Within DFT (r2SCAN), the V_Ge-S_Ge complex in germanium-I (C3v-symmetric defect of charge -2, computed at the measured unit-cell dimensions) is found to have an average distance between the defect S and its 3 neighbouring Ge atoms in a supercell of 64 lattice sites sampled at a single k-point of 2.425 Å and a total magnetic moment (spin contribution) of 0 Bohr magnetons.